| Formula | Symmetry | System | Theory | Remark | Result | measured |
|---|---|---|---|---|---|---|
| Si₃Sn₅ | P1 | - | GGA-PBEsol | - | lattice constant a 6.199 Å; lattice constant b 6.491 Å; lattice constant c 6.506 Å; density 5.505 g/cm³; mean distance to the nearest neighbour 2.553 Å; shortest distance from Sn to its first shell of neighbours 2.594 Å | - |
| GeSiW | Amm2 | - | LAK | doubtful | density of states within about 0.4 eV of the Fermi level 0.118 states/eV per atom | - |
| As₂Ga₂InSb | P3m1 | uniaxial [11̄00] strain of +2.4% | GGA-PBEsol | - | lattice constant a 4.269 Å; lattice constant c 10.36 Å; density 5.428 g/cm³; mean distance to the nearest neighbour 2.544 Å; shortest distance from Ga to its first shell of neighbours 2.467 Å; longest distance from Ga to its first shell of neighbours 2.645 Å | - |
| AlCu₂GaO₄ | P3̄m1 | uniaxial [112̄0] strain of +0.5% | revTPSS | doubtful | hole mass (harmonic mean over directions) 3.774 m_e | - |
| MgO₄W | Cmcm | - | GGA-PBEsol | - | formation energy -2.43 eV per atom | MgO4W (P2/c): formation enthalpy = -345.2 kcal/mol (298 K) |
| Pd | Fm3̄m | - | rVV10 | - | elastic constant C44 61.21 GPa; Poisson's ratio (Hill average) 0.386; longitudinal speed of sound in a polycrystal 4.381 km/s; transverse speed of sound in a polycrystal 1.891 km/s; elastic Debye temperature 253.7 K | C44 = 71.7 GPa (single crystal), Poisson's ratio = 0.393 (polycrystal, 291 K, pure, cast), longitudinal speed of sound = 4540 m/s (fcc, 293 K), transverse speed of sound = 1900 m/s (fcc), Debye temperature = 283 K (fcc, 0 K, calorimetric) |
| PbMnCl2I2 | - | sheet, +2.4% biaxial strain in its plane | HSE03 | - | calculated band gap 3.47 eV | - |
| Ti3Co3GeSi2 | P-62m | -1% uniaxial strain along [1-100] | GGA-PBE | - | lattice constant a 6.003 Å; lattice constant c 3.788 Å; density 6.271 g/cm³; mean distance to the nearest neighbour 2.411 Å; shortest distance from Ge to its first shell of neighbours 2.411 Å; longest distance from Ge to its first shell of neighbours 2.674 Å | - |